monoclinic nickel vanadium oxide NiVO4 (space group C2/m, #12), -1.5% strain applied along the [010] axis
functional: PBEsol+DMFT
largest long-lived d-shell local moment in the paramagnetic state: 0.910 μB
max. d-shell μ_inst: 1.452 μB
ratio of the quasiparticle effective mass to the band mass: 3.264

FePt2B (space group Pnma), on the lattice of FeCo2B
functional: PBEsol+DMFT
largest long-lived d-shell local moment in the paramagnetic state: 0.825 μB
max. d-shell μ_inst: 1.834 μB
ratio of the quasiparticle effective mass to the band mass: 1.772

Ta4RhFe3 (space group P4/mmm)
functional: PBEsol+DMFT
largest long-lived d-shell local moment in the paramagnetic state: 1.106 μB
max. d-shell μ_inst: 1.952 μB
ratio of the quasiparticle effective mass to the band mass: 2.352

tetragonal iron platinum silicide FePt7Si2 (space group I4/mmm, #139)
functional: PBEsol+DMFT
largest long-lived d-shell local moment in the paramagnetic state: 2.975 μB
max. d-shell μ_inst: 3.099 μB

rhombohedral ScHf2Fe9 intermetallic (space group R-3m, #166)
functional: PBEsol+DMFT
largest long-lived d-shell local moment in the paramagnetic state: 1.153 μB
max. d-shell μ_inst: 2.070 μB
ratio of the quasiparticle effective mass to the band mass: 2.224

tetragonal La2CoNiCu2Si4 (space group P4mm, #99)
functional: PBEsol+DMFT
largest long-lived d-shell local moment in the paramagnetic state: 0.118 μB
max. d-shell μ_inst: 1.364 μB
ratio of the quasiparticle effective mass to the band mass: 1.124

rhombohedral SrLa2Pd9 intermetallic (space group R-3m, #166), pressure: 8 GPa
functional: PBEsol+DMFT
largest long-lived d-shell local moment in the paramagnetic state: 0.019 μB
max. d-shell μ_inst: 0.703 μB
ratio of the quasiparticle effective mass to the band mass: 1.017

hexagonal tungsten vanadium selenide W3VSe8 (space group P-6m2, #187), (10-10) plane strained biaxially by +1.6%
functional: PBEsol+DMFT
largest long-lived d-shell local moment in the paramagnetic state: 0.601 μB
max. d-shell μ_inst: 1.888 μB
ratio of the quasiparticle effective mass to the band mass: 1.547

orthorhombic YNiAlGa intermetallic (space group Cmc21, #36)
functional: PBEsol+DMFT
largest long-lived d-shell local moment in the paramagnetic state: 0.028 μB
max. d-shell μ_inst: 0.992 μB
ratio of the quasiparticle effective mass to the band mass: 1.055

orthorhombic ZrTaNb6 intermetallic (space group Amm2, #38), strained +2.4% in shear between [001] and [010]
functional: PBEsol+DMFT
largest long-lived d-shell local moment in the paramagnetic state: 0.173 μB
max. d-shell μ_inst: 1.755 μB
ratio of the quasiparticle effective mass to the band mass: 1.097

tetragonal LuFeNO (space group P4/mmm, #123)
functional: PBEsol+DMFT
largest long-lived d-shell local moment in the paramagnetic state: 3.824 μB
max. d-shell μ_inst: 3.853 μB

HfZrIr2Co2In2 (space group P-4m2), -2.4% biaxial strain in the (001) plane, other dimensions held
functional: PBEsol+DMFT
largest long-lived d-shell local moment in the paramagnetic state: 0.720 μB
max. d-shell μ_inst: 1.517 μB
ratio of the quasiparticle effective mass to the band mass: 2.211

cubic Nb6CoRh intermetallic (space group Pm-3, #200)
functional: PBEsol+DMFT
largest long-lived d-shell local moment in the paramagnetic state: 0.328 μB
max. d-shell μ_inst: 1.735 μB
ratio of the quasiparticle effective mass to the band mass: 1.244

tetragonal TiW2Mn intermetallic (space group P4/nmm, #129)
functional: PBEsol+DMFT
largest long-lived d-shell local moment in the paramagnetic state: 0.171 μB
max. d-shell μ_inst: 1.909 μB
ratio of the quasiparticle effective mass to the band mass: 1.145

monoclinic Cu2MnSiS3Se (space group Cm, #8), same cell size and shape as Cu2CdSiS3Se
functional: PBEsol+DMFT
largest long-lived d-shell local moment in the paramagnetic state: 4.806 μB
max. d-shell μ_inst: 4.827 μB

rhombohedral NbCo3NiAg intermetallic (space group R3m, #160), pressure: 6 GPa
functional: PBEsol+DMFT
largest long-lived d-shell local moment in the paramagnetic state: 0.487 μB
max. d-shell μ_inst: 1.762 μB
ratio of the quasiparticle effective mass to the band mass: 1.803